We ran DFT-LDA on the (001) surface of UPt (space group Cmcm) (6.0 Å film) and found that its magnetic moment is 0.57 μB per atom. We ran GGA-PBEsol on Co8Fe4Si3Ge (space group P4/mmm, #123) (remark: doubtful: the cells may differ in a second way, such as a distortion that only some of them made, so their differences needn't come from the stated change) and found that its magnetic moment is 1.16 μB per atom. We ran LDA+U on the (100) Eu2CN2Cl2 surface (space group C2/m, #12) (9.4 Å film) and found that its magnetic moment is 2.00 μB per atom. We ran SCAN+rVV10 on Ni3Ga (space group Pm-3m) and found that its magnetic moment is 0.24 μB per atom. In the lab, Ni3Ga (Pm-3m) shows a saturation moment per atom of 0.122 μB (doped with 1 at.% Fe; printed per Fe atom, magnetization). When Ca2IrRhO6 (space group C2/m) is calculated with r2SCAN-L, the magnetic moment is 0.00 μB per atom. We ran GGA-PBEsol on the (100) Ni8Cu3 surface (space group C2/m, #12) (11.3 Å film) and found that its magnetic moment is 0.39 μB per atom. When Pd3MnS4 (space group P42/m) is calculated with HSE, the magnetic moment is 0.61 μB per atom. When the (101) MnNi2 surface (space group I4_1/amd, #141) (10.4 Å film) is calculated with GGA-PBEsol, the magnetic moment is 1.46 μB per atom. We ran r2SCAN+D3(BJ)-ATM on the (010) double perovskite Ca2ScOsO6 surface (5.6 Å film) (remark: not the ground state) and found that its magnetic moment is 0.30 μB per atom. We ran HISS on the (100) Fe2PdAl2B2 surface (space group Cmmm, #65) (5.8 Å film) and found that its magnetic moment is 0.74 μB per atom. We ran EV93 on a (100)-cut slab of TiCo2Al2 (about 11 Å thick) and found that its magnetic moment is 0.32 μB per atom. When Ni5AuCo2 (space group I4/mmm, #139) is calculated with GGA-PBEsol, the magnetic moment is 0.84 μB per atom. We ran SOGGA11 on SrNi3 (space group R-3m) and found that its magnetic moment is 0.19 μB per atom. When the (11-20) CePdP surface (space group P6_3/mmc, #194) (4.1 Å film) is calculated with GGA-PBEsol, the magnetic moment is 0.32 μB per atom. When GdYPd6In (space group P3m1, #156) is calculated with LDA+U, the magnetic moment is 0.79 μB per atom. We ran r²SCAN on GdScCu8Ga2 (space group P-4m2, #115) and found that its magnetic moment is 0.59 μB per atom.